| compound | symmetry | system | method | remark | result | lab value |
|---|---|---|---|---|---|---|
| ScRhGeAl$_{4}$ | P4/mmm | - | MS0 | - | cell volume per atom 16.9 Å³ per atom | - |
| Gd2CN2O2 | P-3m1 | +1.6% biaxial strain in the (0001) plane | DFT-PBEsol | - | cell volume per atom 14.5 Å³ per atom | - |
| cubic ZnSe | - | started as zinc blende | rSCAN | doubtful: it includes the strain energy of another functional's geometry | total energy with respect to the NaCl-type structure -334.6 meV/atom | - |
| CoIr$_{5}$Si$_{3}$ | I$\bar{4}$m2 | - | DFT-PBEsol | - | formation energy per atom -0.42 eV/atom | - |
| Ag$_{2}$NiAu | P4/mmm | at 4.5 GPa | DFT-r2SCAN | - | theoretical energy gap 0.00 eV | - |
| Y3IrCuNiAl3 | P-62c | - | DFT-PBEsol | - | average DOS within approximately ±0.4 eV of the Fermi level 0.789 states/eV per atom; energy per atom referenced to the P$\bar{6}$ atomic arrangement 3.838 meV/atom | - |
| Sr$_{2}$AgO$_{2}$I | R$\bar{3}$m | - | SOGGA | - | elastic stiffness coefficient c$_{13}$ 31.34 GPa; elastic stiffness coefficient c$_{33}$ 83.90 GPa; elastic stiffness coefficient c$_{44}$ 14.92 GPa; median optical transition energy 6.494 eV; Poisson's ratio (Voigt–Reuss–Hill average) 0.337; longitudinal acoustic velocity (polycrystalline average) 3.825 km s⁻¹ | - |
| Pd$_{3}$Au$_{2}$Ga$_{2}$ | C2/m | -2% uniaxial strain along [001] | HSE12s | doubtful: the cells may differ in a second way, such as a distortion that only some of them made, so their differences needn't come from the stated change | cell volume per atom 16.0 Å³ per atom | - |
| ordered La$_{2}$Fe$_{2}$Al$_{0.5}$Ga$_{0.5}$ | C2 | - | DFT-PBEsol | - | net magnetization 0.32 μB/atom | - |
| TiS$_{2}$ | C2/m | - | HSE06+D3(BJ) | doubtful: it includes the strain energy of another functional's geometry | formation energy per atom -1.30 eV/atom | TiS2 (hexagonal, P-3m1): formation enthalpy = -407.1 kJ/mol (298 K) |
| SrHOCl | P6$_{3}$mc | - | optB88-vdW | - | theoretical energy gap 5.05 eV | - |
| Mg2Cd3S3Te2 | R3m | - | PET-OMAD-S (machine-learned potential) | - | softest optical mode frequency at q = 0 (negative if unstable) 23.68 cm^-1 | - |
| Ta$_{2}$NbGe$_{3}$C$_{6}$ | P3m1 | - | DFT-HSE06 | - | average DOS within approximately ±0.4 eV of the Fermi level 0.214 states/eV per atom | - |
| Ag$_{2}$SiS$_{3}$ | Cc | - | DFT-r2SCAN | - | ρ 4.455 g/cm³; mean nearest-neighbor separation 2.242 Å; lattice parameter along the a axis 6.595 Å; lattice constant b 12.33 Å; unit cell dimension c 6.425 Å; β (conventional cell) 104.0 ° | Ag2SiS3 (monoclinic, P21/c): density = 4.3988 g/cm³ (calculated from X-ray cell) |
| FePt$_{4}$Ni$_{4}$ | I4/mmm | -0.8% uniaxial strain along [100] | DFT-PBEsol | - | unit cell dimension c 3.742 Å; ρ 15.64 g/cm³; mean nearest-neighbor separation 2.498 Å; shortest bond length from Ni to its first coordination sphere 2.501 Å; longest Ni bond length in the first coordination shell 2.711 Å; avg. transverse strain ε$_{T}$ 0.246 % | - |
| Ba$_{2}$SrS$_{3}$ | P$\bar{3}$m1 | - | PET-OMAD-S (machine-learned potential) | - | elastic stiffness coefficient c$_{44}$ 35.39 GPa; Poisson's ratio (Voigt–Reuss–Hill average) 0.267; longitudinal acoustic velocity (polycrystalline average) 4.388 km s⁻¹; transverse sound velocity v$_{t}$ of the polycrystalline aggregate 2.474 km s⁻¹; Debye temperature from elastic constants 263.5 K | - |
| AlBN$_{2}$ | P$\bar{4}$m2 | +3% biaxial strain in the (110) plane | DFT-PBEsol | - | static ε$_{r}$ 10.3 | - |
| LaCoAuGa$_{2}$ | P4/nmm | - | r2SCAN+rVV10 | - | formation energy per atom -0.49 eV/atom | - |
| FeNi$_{2}$Ga | P4/mmm | - | MS-PBEl | doubtful: it includes the strain energy of another functional's geometry | formation energy per atom -0.25 eV/atom | - |
| MoPt$_{3}$Co$_{2}$ | P$\bar{6}$m2 | - | AM05 | doubtful: it includes the strain energy of another functional's geometry | formation energy per atom -0.03 eV/atom | - |
| Zr$_{2}$Ti$_{2}$Ru$_{3}$N$_{7}$ | R3m | -0.5% biaxial strain in the (0001) plane | DFT-PBEsol | - | theoretical energy gap 0.00 eV | - |
| MgAl2Se4 | Ima2 | Ima2 order | DFT-PBEsol | - | cell volume per atom 24.6 Å³ per atom | - |
| Ti$_{2}$IrPtCu$_{2}$Al$_{2}$ | P$\bar{4}$m2 | - | LAK | - | average DOS within approximately ±0.2 eV of the Fermi level 0.591 states/eV per atom | - |
| LiYBr$_{4}$ | P2/m | +1% uniaxial strain along [010] | LDA (VWN) | - | theoretical smallest direct gap 2.966 eV | - |